Calculated properties

compound	symmetry	theory	result
CsRb2VCl6	P21/m	r2SCAN+U+rVV10	V NQCC (absolute value) 9.25 MHz; highest V NQR frequency 1.94 MHz
tetragonal RuCoCaB2	I-4m2, no. 119	r²SCAN	Co NQCC (absolute value) 35.2 MHz; highest Co NQR frequency 7.55 MHz; electric field gradient Vzz at Ru 13.5 ×10²¹ V/m²; asymmetry parameter of the electric field gradient at Ru 0.00; Ru NQCC (absolute value) 150 MHz; highest Ru NQR frequency 44.9 MHz
monoclinic Ag2CuPd2	C2/c, no. 15	r²SCAN	Cu NQCC (absolute value) 6.44 MHz; highest Cu NQR frequency 3.36 MHz; electric field gradient Vzz at Ag -2.14 ×10²¹ V/m²; asymmetry parameter of the electric field gradient at Ag 0.79
tetragonal InAuMg2Se4	I-42m, no. 121	r2SCAN+rVV10	In NQCC (absolute value) 30.7 MHz; highest In NQR frequency 5.11 MHz; electric field gradient Vzz at Se 14.8 ×10²¹ V/m²; asymmetry parameter of the electric field gradient at Se 0.57
monoclinic Ba2MgO6H6	P2_1/c, no. 14	r²SCAN	Mg NQCC (absolute value) 4.67 MHz; highest Mg NQR frequency 1.32 MHz
tetragonal Pt7MnSb2	I4/mmm, no. 139	r²SCAN	Sb NQCC (absolute value) 55.4 MHz; highest Sb NQR frequency 16.6 MHz
Zr4SiC2S	P-6m2	r²SCAN	S NQCC (absolute value) 4.65 MHz; highest S NQR frequency 2.33 MHz
trigonal RhMgKCl6	P312, no. 149	r2SCAN+rVV10	Mg NQCC (absolute value) 1.45 MHz; highest Mg NQR frequency 0.436 MHz; electric field gradient Vzz at Rh 0.68 ×10²¹ V/m²; asymmetry parameter of the electric field gradient at Rh 0.00; electric field gradient Vzz at Cl 17.4 ×10²¹ V/m²; asymmetry parameter of the electric field gradient at Cl 0.50
NaCu2SbCl6	R-3	r2SCAN+rVV10	Cu NQCC (absolute value) 51.2 MHz; highest Cu NQR frequency 25.6 MHz; electric field gradient Vzz at Sb -1.39 ×10²¹ V/m²; asymmetry parameter of the electric field gradient at Sb 0.00; Sb NQCC (absolute value) 18.3 MHz; highest Sb NQR frequency 5.48 MHz
LaCu2Al	R-3m	r²SCAN	Cu NQCC (absolute value) 36.8 MHz; highest Cu NQR frequency 18.4 MHz; electric field gradient Vzz at Al 1.87 ×10²¹ V/m²; asymmetry parameter of the electric field gradient at Al 0.00; Al NQCC (absolute value) 6.62 MHz; highest Al NQR frequency 1.99 MHz
tetragonal SnAlSc2C	P4/mmm, no. 123	r²SCAN	Al NQCC (absolute value) 17.5 MHz; highest Al NQR frequency 5.24 MHz; electric field gradient Vzz at Sn -13.5 ×10²¹ V/m²; asymmetry parameter of the electric field gradient at Sn 0.00; electric field gradient Vzz at C 1.89 ×10²¹ V/m²; asymmetry parameter of the electric field gradient at C 0.00
C13H9BrO	P-1	r2SCAN+rVV10	Br NQCC (absolute value) 541 MHz; highest Br NQR frequency 272 MHz
trigonal Bi2SrRa3O9	P-3m1, no. 164	r²SCAN	Bi NQCC (absolute value) 152 MHz; highest Bi NQR frequency 25.3 MHz
monoclinic VSI	P2_1/m, no. 11	r2SCAN+rVV10	S NQCC (absolute value) 4.47 MHz; highest S NQR frequency 2.24 MHz; electric field gradient Vzz at I -26.3 ×10²¹ V/m²; asymmetry parameter of the electric field gradient at I 0.49; I NQCC (absolute value) 437 MHz; highest I NQR frequency 126 MHz
monoclinic C2H8ClNS	P2_1/c, no. 14	r2SCAN+rVV10	S NQCC (absolute value) 39.0 MHz; highest S NQR frequency 21.1 MHz; electric field gradient Vzz at Cl 1.72 ×10²¹ V/m²; asymmetry parameter of the electric field gradient at Cl 0.33; Cl NQCC (absolute value) 3.40 MHz; highest Cl NQR frequency 1.73 MHz
orthorhombic AlZn2AuLa	Imm2, no. 44	r²SCAN	Al NQCC (absolute value) 4.88 MHz; highest Al NQR frequency 1.41 MHz
monoclinic TaScCa2O6	P2_1/m, no. 11	r²SCAN	Ta NQCC (absolute value) 2036 MHz; highest Ta NQR frequency 435 MHz
monoclinic Y4GeAsS2	P2/m, no. 10	r²SCAN	As NQCC (absolute value) 15.6 MHz; highest As NQR frequency 8.04 MHz
ScCu4	I4/m	r²SCAN	Cu NQCC (absolute value) 11.2 MHz; highest Cu NQR frequency 5.72 MHz
BaCuSi4O10	P4/ncc	r2SCAN+U	Cu NQCC (absolute value) 42.5 MHz; highest Cu NQR frequency 21.3 MHz; electric field gradient Vzz at Si -3.08 ×10²¹ V/m²; asymmetry parameter of the electric field gradient at Si 0.23
trigonal ThKRbCl6	P-31c, no. 163	r2SCAN+rVV10	K NQCC (absolute value) 1.16 MHz; highest K NQR frequency 0.579 MHz; electric field gradient Vzz at Th 6.89 ×10²¹ V/m²; asymmetry parameter of the electric field gradient at Th 0.00; Th NQCC (absolute value) 518 MHz; highest Th NQR frequency 156 MHz
MnBr2·2H2O	C2/m	r2SCAN+U+rVV10	O NQCC (absolute value) 9.92 MHz; highest O NQR frequency 2.80 MHz; electric field gradient Vzz at H 3.82 ×10²¹ V/m²; asymmetry parameter of the electric field gradient at H 0.14; H NQCC (absolute value) 0.264 MHz; highest H NQR frequency 0.207 MHz
Sr2YbNbO6	P21/c	r²SCAN	Nb NQCC (absolute value) 10.1 MHz; highest Nb NQR frequency 1.59 MHz
KLi2Tl3I6	C2/m	r2SCAN+rVV10	Li NQCC (absolute value) 0.055 MHz; highest Li NQR frequency 0.028 MHz
orthorhombic HgNa2SI2	Cmcm, no. 63	r2SCAN+rVV10	S NQCC (absolute value) 27.7 MHz; highest S NQR frequency 13.9 MHz; electric field gradient Vzz at I -4.28 ×10²¹ V/m²; asymmetry parameter of the electric field gradient at I 0.46; I NQCC (absolute value) 71.3 MHz; highest I NQR frequency 20.6 MHz
tetragonal AlZr2	I4/mcm, no. 140	r²SCAN	Al NQCC (absolute value) 5.39 MHz; highest Al NQR frequency 1.62 MHz
orthorhombic SnMgLa	Pnma, no. 62	r²SCAN	Mg NQCC (absolute value) 2.45 MHz; highest Mg NQR frequency 0.675 MHz; electric field gradient Vzz at Sn 11.7 ×10²¹ V/m²; asymmetry parameter of the electric field gradient at Sn 0.13
Rb3Na2LiI6	C2/m	r2SCAN+rVV10	Li NQCC (absolute value) 0.018 MHz; highest Li NQR frequency 0.009 MHz
MoMnGa	I4mm	r²SCAN	Mn NQCC (absolute value) 6.69 MHz; highest Mn NQR frequency 2.01 MHz; electric field gradient Vzz at Ga -4.51 ×10²¹ V/m²; asymmetry parameter of the electric field gradient at Ga 0.00; Ga NQCC (absolute value) 18.7 MHz; highest Ga NQR frequency 9.33 MHz
orthorhombic RuI2Br	Ama2, no. 40	r2SCAN+rVV10	Br NQCC (absolute value) 253 MHz; highest Br NQR frequency 127 MHz
orthorhombic Bi2BaTe4	Cmcm, no. 63	r2SCAN+rVV10	Bi NQCC (absolute value) 137 MHz; highest Bi NQR frequency 22.9 MHz
orthorhombic VTaB3	Cmcm, no. 63	r²SCAN	V NQCC (absolute value) 3.15 MHz; highest V NQR frequency 0.673 MHz